compound  space group  system  method  remark  result  experimental value
LiHg2BSe4  I-4  +1.5% biaxial strain in the (001) plane  PET-MAD-S 1.6 (machine-learned potential)  -  lowest zone-center optical phonon frequency (negative if imaginary) 33.37 cm^-1  -
MgSc2O  R-3m  -  HSE  -  elastic stiffness c13 33.52 GPa; elastic stiffness c33 162.0 GPa; elastic stiffness c44 35.46 GPa; Poisson's ratio (Hill) 0.258; polycrystalline longitudinal sound velocity 6.801 km/s; isotropic aggregate V_S 3.885 km/s  -
Pd3NiZn2  P4/mmm  -  OFR2  -  mean density of states in a window of roughly ±0.4 eV centred on E_F 0.602 states/eV per atom; spin polarisation near the Fermi level -46.93 %; largest on-site spin moment 0.725 μB  -
ZrTaSeTe3  P3m1  ε_biax = +1% in the (0001) plane  LDA  -  mean density of states in a window of roughly ±0.2 eV centred on E_F 0.535 states/eV per atom; E(ε) − E(0) 1.761 meV per atom; ⟨σ_∥⟩ (tension positive) 1.049 GPa  -
Nb3W2Mo  P2/m  +2.25% uniaxial strain along [001]  r²SCAN  -  volume 16.9 Å3/atom  -
In3Al2NSb4  R3m  -  PET-OMat-S (machine-learned potential)  -  elastic stiffness c44 14.20 GPa; Poisson's ratio (Hill) 0.372; polycrystalline longitudinal sound velocity 3.445 km/s; isotropic aggregate V_S 1.556 km/s; Debye temperature from elastic wave velocities 168.9 K  -
SrO  P6_3/mmc  starting prototype: wurtzite  GGA-PBEsol  -  lowest zone-center optical phonon frequency (negative if imaginary) 124.7 cm^-1; average high-frequency dielectric constant 3.421; static refractive index n(0) averaged over directions 1.850; signed birefringence (n_ε − n_ω) 0.015  SrO (Fm-3m): electronic permittivity = 3.3 (from n squared), refractive index = 1.87 (at 589.3 nm, 293 K)
Cs3RbN6Cl2  P4  -  SCAN+rVV10  doubtful  direction-averaged hole mass m_h (harmonic mean) 2.532 m0  -
MgLaCo2P2  P-3m1  -  GGA-PBEsol  -  lattice parameter along the a axis 3.972 Å; unit-cell parameter c 6.708 Å; calculated density 6.213 g/cm3; average nearest-neighbor distance 2.418 Å  -
Tl3GaO4Cl4  Fmm2  -  r2SCAN+D3(BJ)  -  average distance from Ga to its 6 nearest neighbors 2.149 Å  -
wurtzite InSb  -  +1.8% [1-100]/[0001] shear strain  r2SCAN+SOC  -  E(ε) − E(0) 0.617 meV per atom; shear stress σ_s 0.314 GPa  -
Mg2Bi2AsP  C2  -  SCAN+rVV10  -  CBM effective mass 0.16 m0  -